DFT results

With PBE+U, we obtain for sodium nickel orthophosphate (Pnma) a ΔH<sub>f</sub> of -2.3 eV per atom.
Calculations on BiSbTe<sub>2</sub> (P3m1) with PBE+D3 (remark: doubtful: it includes the strain energy of another functional's geometry) yield a ΔH<sub>f</sub> of -0.1 eV per atom.
Calculations on Ni<sub>3</sub>Ga<sub>2</sub>Sb<sub>2</sub> (C2/m) with PBE yield a ΔH<sub>f</sub> of -0.2 eV per atom.
Calculations on AuAgHg<sub>2</sub> (Pmm2) with r2SCAN (remark: doubtful: it includes the strain energy of another functional's geometry) yield a ΔH<sub>f</sub> of 0.1 eV per atom.
With SevenNet-l3i5 (machine-learned potential), we obtain for In<sub>2</sub>SbF (P4/nmm) a ΔH<sub>f</sub> of -0.9 eV per atom.
With PBEsol, we obtain for VCo<sub>6</sub>Ge<sub>3</sub>Si<sub>3</sub> (P6mm) a ΔH<sub>f</sub> of -0.4 eV per atom.
With revPBE+D3(BJ), we obtain for Ge3CO8 (Cmmm) (remark: doubtful: it includes the strain energy of another functional's geometry) a ΔH<sub>f</sub> of -0.8 eV per atom.
With SevenNet-l3i5+D3(BJ) (machine-learned potential), we obtain for Al<sub>2</sub>SeS (P-6m2) a ΔH<sub>f</sub> of -0.8 eV per atom.
With PBE, we obtain for Mg<sub>3</sub>ZnO<sub>4</sub> (I4/mmm) a ΔH<sub>f</sub> of -2.4 eV per atom.
Calculations on ZnSnSeTe (R3m) with PBEsol yield a ΔH<sub>f</sub> of -0.3 eV per atom.
Calculations on LiPdMnF<sub>6</sub> (P4<sub>2</sub>nm) with PBE+U yield a ΔH<sub>f</sub> of -2.4 eV per atom.
Calculations on NaCuAs (P6<sub>3</sub>/mmc) with PET-MAD-S 1.6 (machine-learned potential) yield a ΔH<sub>f</sub> of -0.3 eV per atom.
With PBEsol, we obtain for VCr<sub>2</sub>N<sub>3</sub> (P-6m2) a ΔH<sub>f</sub> of -0.9 eV per atom.
With r2SCAN+D3(BJ), we obtain for Mg2AsBr (R3m) a ΔH<sub>f</sub> of -0.9 eV per atom.
With PBEsol, we obtain for In<sub>3</sub>Al<sub>3</sub>P<sub>2</sub>Sb<sub>4</sub> (P3m1) a ΔH<sub>f</sub> of -0.1 eV per atom.
Calculations on WMoS2Se2 (P3m1) with vdW-DF2 (remark: doubtful: it includes the strain energy of another functional's geometry) yield a ΔH<sub>f</sub> of -0.6 eV per atom.
Calculations on Na<sub>3</sub>B<sub>2</sub>Ta<sub>2</sub>NbO<sub>12</sub> (Amm2) with PBEsol yield a ΔH<sub>f</sub> of -2.6 eV per atom.
With PBE, we obtain for ZrAg<sub>2</sub> (I4/mmm) a ΔH<sub>f</sub> of -0.1 eV per atom.
With MACE-MPA-0 (machine-learned potential), we obtain for a 2D sheet of GeSb<sub>2</sub>Se<sub>4</sub> a ΔH<sub>f</sub> of -0.2 eV per atom.
With PBE+D4, we obtain for Ga3P2As (I-4m2) a ΔH<sub>f</sub> of -0.4 eV per atom.
Calculations on Ga<sub>2</sub>AlPAs<sub>2</sub> (Pm) with PBE (remark: doubtful: it includes the strain energy of another functional's geometry) yield a ΔH<sub>f</sub> of -0.4 eV per atom.
With PBE, we obtain for Y<sub>2</sub>Ge<sub>2</sub>O<sub>5</sub> (P-3m1) (remark: doubtful: it includes the strain energy of another functional's geometry) a ΔH<sub>f</sub> of -2.1 eV per atom.
Calculations on Rb<sub>3</sub>Mn<sub>2</sub>O<sub>4</sub> (Cmcm) with PBE+U yield a ΔH<sub>f</sub> of -1.7 eV per atom.
Calculations on Bi2OTeCl2 (P-4m2) with PBEsol yield a ΔH<sub>f</sub> of -0.4 eV per atom.
Calculations on Co<sub>2</sub>Ni<sub>2</sub>VSi<sub>3</sub> (Pm) with SevenNet-l3i5 (machine-learned potential) yield a ΔH<sub>f</sub> of -0.4 eV per atom.
Calculations on nickel disilicide (I4/mmm) with PBE yield a ΔH<sub>f</sub> of 0.0 eV per atom. Measurements on NiSi2 (CaF2 type, Fm-3m) find a formation enthalpy of -20.7 kcal/mol.
Calculations on Pd<sub>2</sub>Ni<sub>2</sub>SiGe<sub>3</sub> (Pm) with LDA (remark: doubtful: it includes the strain energy of another functional's geometry) yield a ΔH<sub>f</sub> of -0.4 eV per atom.
Calculations on CrMnS<sub>2</sub> (P4/mmm) with SevenNet-l3i5 (machine-learned potential) yield a ΔH<sub>f</sub> of -0.5 eV per atom.
With PBE, we obtain for Ni4SiHf3 (Pm) (remark: doubtful: it includes the strain energy of another functional's geometry) a ΔH<sub>f</sub> of -0.5 eV per atom.
Calculations on Pd<sub>2</sub>Ni<sub>3</sub> (C2/m) (in the ferromagnetic phase) with PBE yield a ΔH<sub>f</sub> of 0.0 eV per atom.
Calculations on HfTaSi (Ima2) with LAK (remark: doubtful: it includes the strain energy of another functional's geometry) yield a ΔH<sub>f</sub> of -0.6 eV per atom.
With SevenNet-l3i5 (machine-learned potential), we obtain for rock-salt InSe (Fm-3m) (remark: doubtful: it includes the strain energy of another functional's geometry) a ΔH<sub>f</sub> of -0.4 eV per atom. As measured, InSe (phase not stated) has a formation enthalpy of -28 kcal/mol (298 K).